DFT results

PBE0-D4//rev-vdW-DF2 gives the sublimation Mg2(thd)2(dmamp)2(s) → Mg2(thd)2(dmamp)2(g) (1 formula unit per primitive cell of the P-1 molecular crystal) (remark: the same calculation in rev-vdW-DF2 missed its lab check on differences between like compounds) a ΔE_sub (static, no vibrations) of 139.8 kJ mol⁻¹, a sublimation enthalpy at 298 K, estimated as the static lattice energy magnitude minus 2RT of 134.8 kJ mol⁻¹ and a static sublimation energy (D4 dispersion term only) of 174.9 kJ mol⁻¹. PBE0-D4//rev-vdW-DF2 gives the sublimation 1/2 Cu2(C14H25N2O)2(s) → CuC14H25N2O(g) (C14H25N2O has SMILES COC(=NC1CCCCC1)[N-]C1CCCCC1) (molecular crystal, SG P21/c, 2 f.u./primitive cell) (remark: the same calculation in rev-vdW-DF2 missed its lab check on differences between like compounds) a ΔE_sub (static, no vibrations) of 318.7 kJ mol⁻¹ and an enthalpy of sublimation at 298 K of 312.8 kJ mol⁻¹. r²SCAN+rVV10//rev-vdW-DF2 predicts that solid Sb4O6 (SMILES [O]1[Sb]2[O][Sb]3[O][Sb]1[O][Sb]([O]2)[O]3) (molecular crystal, space group Fd-3m, 2 formula units per primitive cell) (remark: the same calculation in rev-vdW-DF2 missed its lab check on differences between like compounds) has a ΔE_sub (static, no vibrations) of 229.3 kJ mol⁻¹ and an enthalpy of sublimation at 298 K of 226.0 kJ mol⁻¹. r²SCAN+rVV10//rev-vdW-DF2 predicts that solid In(C7H11N2)(Me)2 (C7H11N2 has SMILES CN(C)Cc1ccc[n-]1) (hypothetical molecular crystal built by substitution into the Al analogue's structure, P21/c, 4 f.u. per primitive cell) (remark: the same calculation in rev-vdW-DF2 missed its lab check on differences between like compounds; the real compound may be bridged, and far less volatile) has a ΔE_sub (static, no vibrations) of 106.8 kJ mol⁻¹ and a sublimation enthalpy at 298 K, estimated as the static lattice energy magnitude minus 2RT of 101.9 kJ mol⁻¹. r²SCAN+rVV10//rev-vdW-DF2 predicts that the sublimation Al2(C12H26N2O2)2(Me)2(s) → Al2(C12H26N2O2)2(Me)2(g) (C12H26N2O2 has SMILES CN(C)CCN(CC(C)(C)[O-])CC(C)(C)[O-]) (molecular crystal, space group P21/c, 2 formula units per primitive cell) (remark: the same calculation in rev-vdW-DF2 missed its lab check on differences between like compounds) has a ΔE_sub (static, no vibrations) of 189.1 kJ mol⁻¹ and a sublimation enthalpy at 298 K, estimated as the static lattice energy magnitude minus 2RT of 184.1 kJ mol⁻¹. r²SCAN-D4//rev-vdW-DF2 predicts that solid Cu(C7H11N2)2 (C7H11N2 has SMILES CC([NH-])=CC1=NCCC1) (molecular crystal, space group P-1, 2 formula units per primitive cell) (remark: the same calculation in rev-vdW-DF2 missed its lab check on differences between like compounds) has a ΔE_sub (static, no vibrations) of 137.9 kJ mol⁻¹, an enthalpy of sublimation at 298 K of 131.6 kJ mol⁻¹ and a static sublimation energy (D4 dispersion term only) of 85.1 kJ mol⁻¹. r²SCAN-D4//rev-vdW-DF2 gives the sublimation La2(C4H14NSi2)6(s) → La2(C4H14NSi2)6(g) (C4H14NSi2 has SMILES C[SiH](C)[N-][SiH](C)C) (molecular crystal, SG P-1, 2 f.u./primitive cell) (remark: the same calculation in rev-vdW-DF2 missed its lab check on differences between like compounds) a ΔE_sub (static, no vibrations) of 170.0 kJ mol⁻¹, an enthalpy of sublimation at 298 K of 167.9 kJ mol⁻¹ and a static sublimation energy (D4 dispersion term only) of 138.1 kJ mol⁻¹. r²SCAN-D4//rev-vdW-DF2 predicts that solid Zn(C19H27N2)(Me) (C19H27N2 has SMILES c1ccc([N-]C2CCCCC2)c(=NC2CCCCC2)cc1) (molecular crystal, SG P-1, 4 f.u./primitive cell) (remark: the same calculation in rev-vdW-DF2 missed its lab check on differences between like compounds) has a ΔE_sub (static, no vibrations) of 131.0 kJ mol⁻¹, a sublimation enthalpy at 298 K, estimated as the static lattice energy magnitude minus 2RT of 126.0 kJ mol⁻¹ and a static sublimation energy (D4 dispersion term only) of 90.1 kJ mol⁻¹.